Simulation summary

Compound; System; Theory; Remark; Result
SiF* → F* + Si* on Ni/Si-terminated NiSi(111); -; optB88-vdW//rev-vdW-DF2; "the same calculation in rev-vdW-DF2 missed its lab check; the surface itself rearranges; only an estimate, as no saddle converged"; activation barrier from the adsorbed reactant 0.91 eV
reaction Si(CH3)2(N(CH3)2)* → Si(CH3)(N(CH3)2)* + CH3* on Mo(110); -; optB88-vdW//rev-vdW-DF2; the same calculation in rev-vdW-DF2 missed its lab check; activation barrier from the adsorbed reactant 0.61 eV
Al–H bond scission of AlH* to Al* + H* over Co(0001); -; RPBE//rev-vdW-DF2; the saddle is mainly another motion than the bond's breaking; activation barrier from the adsorbed reactant 0.76 eV
the reaction CNH* → CN* + H* on Si-terminated tetragonal MoSi2(112); -; RPBE//rev-vdW-DF2; -; activation barrier from the adsorbed reactant 0.85 eV
the reaction Co(Cp)* → Co(cyclo[CCHCHCHCH])* + H* on Co/Si-terminated CoSi(100); -; rev-vdW-DF2; this method missed its lab check; activation barrier from the adsorbed reactant 0.87 eV
NH2NH* → NH2N* + H* on Ru(10-15); -; optB88-vdW//rev-vdW-DF2; the same calculation in rev-vdW-DF2 missed its lab check; activation barrier from the adsorbed reactant 1.23 eV
HN(CH3)2* → N(CH3)2* + H* on Hf/N-terminated HfN(100); -; RPBE//rev-vdW-DF2; the program warned about an electronic state; "activation barrier from the adsorbed reactant 1.03 eV; energy of the transition state relative to the gas-phase reactant 0.67 eV"
the reaction CHCCHCC* → CCCHCC* + H* on Al/Rh-terminated RhAl(110); -; RPBE//rev-vdW-DF2; -; activation barrier from the adsorbed reactant 1.06 eV
F loss from adsorbed Mo(NH)F5 to give Mo(NH)F4* and F* on β-Mo2N(001) with Mo/N termination; -; rev-vdW-DF2; this method missed its lab check; activation barrier from the adsorbed reactant 0.28 eV
splitting of Al(CH3)3* into Al(CH3)2* and CH3* on the (111) face of rhodium with preadsorbed chlorine at 6.0 × 10¹⁴ cm⁻²; supercell area of 1.01 nm²; r2SCAN+rVV10//rev-vdW-DF2; "the same calculation in rev-vdW-DF2 missed its lab check on clean surfaces' barriers; the layer rearranges into a higher form than its reference, and a lower one may exist; the slab's lower magnetic state isn't used"; "activation barrier from the adsorbed reactant 0.06 eV; energy of the transition state relative to the gas-phase reactant -1.80 eV; energy of the transition state less that on the clean surface, both relative to the gas 0.84 eV"
BHOC(CF3)(CHC(CF3)(O))(ads) → BOC(CF3)(CHC(CF3)(O))(ads) + H(ads) on Ir(211); -; optB88-vdW//rev-vdW-DF2; the same calculation in rev-vdW-DF2 missed its lab check; activation barrier from the adsorbed reactant 0.56 eV
CH3CH2CH3* → CH3CH2CH2* + H* on Ni(111); -; rev-vdW-DF2; this method missed its lab check; "activation barrier from the adsorbed reactant 0.74 eV; energy of the transition state relative to the gas-phase reactant 0.39 eV"
reaction H2* → 2 H* on Si-terminated C54-TiSi2(111) precovered with 8.8 Si per nm²; supercell area of 1.36 nm²; RPBE//rev-vdW-DF2; DFT didn't follow the whole path; "activation barrier from the adsorbed reactant 1.00 eV; reverse activation barrier from the separately adsorbed products 1.27 eV; energy of the transition state relative to the gas-phase reactant 1.02 eV"
reaction HCl* → Cl* + H* on Al-terminated θ-CuAl2(001) precovered with 9.6 Cl per nm²; supercell area of 1.46 nm²; rev-vdW-DF2; "this method missed its lab check on clean surfaces' barriers; the surface itself rearranges; the layer has a lower arrangement that the search missed; may include a further rebuilding of the surface"; activation barrier from the adsorbed reactant 0.63 eV
CH3C(N)(O)N* → CH3C(O)N* + N* on Cu(111); -; rev-vdW-DF2; this method missed its lab check; activation barrier from the adsorbed reactant 0.17 eV
AlClF2* → AlClF* + F* on Al/Ir-terminated IrAl(110); -; optB88-vdW//rev-vdW-DF2; the same calculation in rev-vdW-DF2 missed its lab check; "activation barrier from the adsorbed reactant 0.75 eV; energy of the transition state relative to the gas-phase reactant -1.56 eV"
the reaction SiH3CH2CHCH2* → SiH2CH2CHCH2* + H* on Si-terminated CoSi2(111); -; RPBE//rev-vdW-DF2; the reactant is unbound in this method, so this means little; activation barrier from the adsorbed reactant 0.77 eV
decomposition of adsorbed AlH(CH2CHCH2) to adsorbed AlH and adsorbed CH2CHCH2 on Al/Ni-terminated NiAl(110); -; optB88-vdW//rev-vdW-DF2; the same calculation in rev-vdW-DF2 missed its lab check; activation barrier from the adsorbed reactant 0.72 eV
dissociation of adsorbed RuCl(CO)2 into adsorbed RuCl(CO) and CO on the Al-terminated RuAl(100) surface; -; RPBE//rev-vdW-DF2; -; activation barrier from the adsorbed reactant 1.88 eV
CH3C(C)CH2* → CH3C(C)CH* + H* on Al/Co-terminated CoAl(110); -; rev-vdW-DF2; this method missed its lab check; activation barrier from the adsorbed reactant 0.80 eV
RuH2(PF3)4_ads → RuH2(PF3)3_ads + PF3_ads step on the Ru/Si-terminated surface of CsCl-type RuSi(110); -; r2SCAN+rVV10//rev-vdW-DF2; the same calculation in rev-vdW-DF2 missed its lab check; "activation barrier from the adsorbed reactant 0.23 eV; energy of the transition state relative to the gas-phase reactant -0.92 eV"
C5H6(ad) → C5H5(ad) + H(ad) on NbSi2(10-12) (Si-terminated); -; optB88-vdW//rev-vdW-DF2; "the same calculation in rev-vdW-DF2 missed its lab check; the surface itself rearranges"; "activation barrier from the adsorbed reactant 1.02 eV; energy of the transition state relative to the gas-phase reactant -0.32 eV"
decomposition step of surface-bound cyclic C(CH2)CCHCHCH to cyclic C(CH)CCHCHCH plus adsorbed H on Al/Sc-terminated Al3Sc(111); -; RPBE//rev-vdW-DF2; -; activation barrier from the adsorbed reactant 1.03 eV
reaction dmap* → CH3N(CH3)CH2C(CH3)O* + H* on Si-terminated NiSi2(111); dmap: 1-dimethylamino-2-propoxide; rev-vdW-DF2; "this method missed its lab check; the barrier may be too low, as DFT didn't follow the whole path"; activation barrier from the adsorbed reactant 1.60 eV